First-principles data

## O-vacancy defect close to the Al2O3 (amorphous)/SnO(001) heterointerface, 6.1 Å from interface 2 in a-Al2O3, coordinated by 3 Al
r2SCAN+rVV10 results
remark: one site in one model; one charge is only metastable; not converged with the cell's size; a lower structure may be missing; the same calculation in HSE06 missed its lab check
ε(+2/0) − E_VBM, SnO: 0.41 eV